First-principles data

the gas-phase dissociation AlCl(AsH3) → Al(AsH3) + Cl by r2SCAN-D4//ωB97X-D3(BJ) (remark: not checked against measurements) -> bond dissociation energy D_0 4.91 eV
the gas-phase dissociation HfMe(NMe2) → Hf(NMe2) + CH3 by ωB97M-V//ωB97X-D3(BJ) (remark: not checked against measurements; the spin-orbit correction may lower a closed shell slightly too much) -> bond dissociation energy D_0 3.03 eV
cleavage of the GaH2(NH3)–H bond in gas-phase GaH3(NH3) by r2SCAN-D4//ωB97X-D3(BJ) (remark: not checked against measurements) -> bond dissociation energy D_0 3.44 eV
cleavage of the GaCl(OCH2CF3)–Cl bond in gas-phase GaCl2(OCH2CF3) by PBE0-D3(BJ)//ωB97X-D3(BJ) (remark: not checked against measurements) -> bond dissociation energy D_0 4.13 eV